At the a dielectric-dependent hybrid with spin–orbit coupling level, KTa$_{x}$Sb$_{1-x}$O$_{3}$ (x = 0.5)/AgTaO$_{3}$, (001) orientation, at the in-plane lattice constant of NdScO$_{3}$ shows a hole barrier from the first layer into the second of -0.966 eV, a calculated first layer's gap of 4.75 eV and a calculated second layer's gap of 3.19 eV.